First-principles data

Sn2Ge2HfSi3O16 [Pmm2] by HSE06 (remark: doubtful: it includes the strain energy of another functional's geometry) → ΔE_mix vs. Imm2 SnGeSi2O8 and Imm2 SnGeHf2O8 44.88 meV atom⁻¹